DFT results

We ran DFT (PBEsol) on Cd3S2Te (Cm) and found that its average electron effective mass is 0.08 m0. We ran DFT (PBEsol) on GaAlZn4O7 (P63/mmc) (+3% (0001) biaxial strain, out-of-plane dimension fixed) and found that its average electron effective mass is 0.19 m0. When Sn2MgI6 (C2/m) is calculated with r2SCAN+rVV10, the average electron effective mass is 0.44 m0. When Ca4SbBr5 (C2/m) (ε_[010] = +1.5%, uniaxial) is calculated with DFT (PBEsol), the average electron effective mass is 0.46 m0. When InZnAsTe (R3m) is calculated with r2SCAN meta-GGA, the average electron effective mass is 0.05 m0. We ran DFT (PBEsol) on TaScSr2O6 (P4/mmm) (remark: doubtful) and found that its average electron effective mass is 0.43 m0. We ran r2SCAN+D3(BJ) on C4H12CdI2N4Se4 (Fdd2) and found that its average electron effective mass is 6.67 m0. We ran WC on Ta2MgBa3S9 (P-3m1) (remark: doubtful: the gap is so narrow that the bands may be inverted) and found that its average electron effective mass is 0.24 m0. We ran SG4 on Zr2La2Se7 (Fd-3m) and found that its average electron effective mass is 0.25 m0. When Cu2SrO2 (I41/amd) (+2% (100) biaxial strain, out-of-plane dimension fixed) is calculated with DFT (PBEsol), the average electron effective mass is 1.31 m0. We ran r2SCAN meta-GGA on ordered In0.2Ga0.2Al0.6Sb (Cm) (remark: doubtful) and found that its average electron effective mass is 0.17 m0. We ran LMBJ on ZnPb3Se4 (P-43m) and found that its average electron effective mass is 0.36 m0. We ran r2SCAN meta-GGA on ZrGeSiN4 (Imma) and found that its average electron effective mass is 0.41 m0. When GaAl6P4As3 (R3m) is calculated with r2SCAN meta-GGA, the average electron effective mass is 0.34 m0. We ran r2SCAN meta-GGA on BaTiPb2O6 (P4mm) and found that its average electron effective mass is 0.25 m0. We ran rev-vdW-DF2 on SnS (P21/m) (+2% (001) biaxial strain, out-of-plane dimension fixed) and found that its average electron effective mass is 0.22 m0. When unstrained SnS (Pnma) is measured, the electron mass is 0.45 m_e (density-of-states, approximate).